Computed values

niobium diffusion along the Σ5 (210)[001] symmetric tilt grain boundary in fcc iridium
functional: GGA-PBEsol
remark: the same calculation in r2SCAN missed its lab check; may depend on the cell's width
migration barrier of the pair of substitutional Nb and a vacancy on Ir sites (along [1-20]): 2.14 eV